Calculated properties

Compound & Method & Remark & Result \\
\hline
tetragonal SnF$_{4}$(001) deposited on cubic CdS(100) & r2SCAN+rVV10 & - & work of separation 0.736 J/m²; shortest distance across 2.28 Å; interface dipole 1.52 eV \\
P63/mmc Zr(10-11) on Pnma CaZrO3(001) & r2SCAN+rVV10 & this method failed a lab check: work of separation & work of separation 2.10 J/m² \\
cubic ScSe(100) deposited on cubic LiCl(100), fit 2 & r2SCAN+rVV10 & this method failed a lab check: work of separation & work of separation 0.271 J/m² \\
P-3m1 MgBr2(0001) on P63/mmc Al5C3N(0001) & r2SCAN+rVV10 & - & work of separation 0.249 J/m²; shortest distance across 3.45 Å; interface dipole -0.184 eV \\
fcc Pt(100) deposited on tetragonal HgI$_{2}$(001) & r2SCAN+rVV10 & this method failed a lab check: work of separation & work of separation 1.28 J/m² \\
cubic NaBr(110) deposited on orthorhombic Sc$_{2}$Te$_{3}$(001), fit 2 & r2SCAN+rVV10 & - & work of separation 0.321 J/m²; shortest distance across 2.65 Å; interface dipole -1.04 eV \\
P63/mmc Os(0001) on P6/mmm SrPd5(0001) & r2SCAN+rVV10 & - & work of separation 4.43 J/m²; shortest distance across 2.71 Å; contact potential 0.405 eV \\
tetragonal CaO$_{2}$(001) deposited on γ-AgI(100) & r2SCAN+rVV10 & - & work of separation 0.309 J/m²; shortest distance across 2.85 Å; interface dipole -0.258 eV \\
cubic ZrRu(110) deposited on cubic ZnS(110) & r2SCAN+rVV10 & this method failed a lab check: work of separation & work of separation 2.13 J/m² \\
C2/c YNbO4(010) on P-1 HfZrO4(001) [baddeleyite (001)] & r2SCAN+rVV10 & - & work of separation 2.75 J/m²; shortest distance across 2.23 Å; interface dipole -0.282 eV \\
rock-salt MgO(100) deposited on orthorhombic Ba$_{2}$PdF$_{6}$(100), fit 2 & r2SCAN+rVV10 & - & work of separation 0.560 J/m²; shortest distance across 2.05 Å; interface dipole -0.00638 eV \\
hexagonal BeO(10$\bar{1}$0) deposited on orthorhombic BaCO$_{3}$(100) & r2SCAN+rVV10 & - & work of separation 1.16 J/m²; shortest distance across 1.69 Å; interface dipole 0.628 eV \\
Fm-3m BaO(100) on Ibam SiS2(010) & r2SCAN+rVV10 & - & work of separation 0.223 J/m²; shortest distance across 3.57 Å; interface dipole -0.116 eV \\
grossite CaAl$_{4}$O$_{7}$(100) deposited on cubic ZnSe(100) & r2SCAN+rVV10 & - & work of separation 0.782 J/m²; shortest distance across 1.90 Å; interface dipole -1.02 eV \\
orthorhombic InGaN$_{2}$(010) [wurtzite (10-10)] deposited on orthorhombic AlGaN$_{2}$(100) [wurtzite (11-20)] & r2SCAN+rVV10 & - & work of separation 2.03 J/m²; shortest distance across 1.56 Å; interface dipole 0.268 eV \\
Fm-3m LiCl(100) on F-43m CdS(100) & r2SCAN+rVV10 & - & work of separation 0.296 J/m²; shortest distance across 2.70 Å; interface dipole -0.0896 eV \\
tetragonal Ba$_{2}$Nb$_{5}$O$_{9}$(001) deposited on CaCu5-type ThIr$_{5}$(10$\bar{1}$0) & r2SCAN+rVV10 & - & work of separation 2.35 J/m²; shortest distance across 2.09 Å; contact potential -0.561 eV \\
Pm-3m HoRh(111) on C2/m CuNbO3(021) & r2SCAN+rVV10 & this method failed a lab check: work of separation & work of separation 2.81 J/m² \\
rock-salt LiF(100) deposited on cubic ZnSe(100) & r2SCAN+rVV10 & - & work of separation 0.387 J/m²; shortest distance across 2.19 Å; interface dipole -1.38 eV \\
hexagonal GaS(0001) deposited on hexagonal WSe$_{2}$(0001) & r2SCAN+rVV10 & - & work of separation 0.251 J/m²; shortest distance across 3.54 Å; interface dipole -0.00931 eV \\
P21/c La2SiO5(100) on Ia-3 In2O3(100) & r2SCAN+rVV10 & - & work of separation 1.87 J/m²; shortest distance across 2.05 Å; interface dipole -2.14 eV \\
cubic HfC(100) deposited on orthorhombic AlGaN$_{2}$(010) [wurtzite (10-10)] & r2SCAN+rVV10 & this method failed a lab check: work of separation & work of separation 1.58 J/m² \\
R-3c Al2O3(01-12) on C2/c ZnSiO3(100), fit 2 & r2SCAN+rVV10 & - & work of separation 1.53 J/m²; shortest distance across 1.90 Å; interface dipole 0.598 eV \\
cubic CaO(100) deposited on orthorhombic Rb$_{2}$PtS$_{2}$(001) & r2SCAN+rVV10 & - & work of separation 0.333 J/m²; shortest distance across 2.75 Å; interface dipole 1.26 eV \\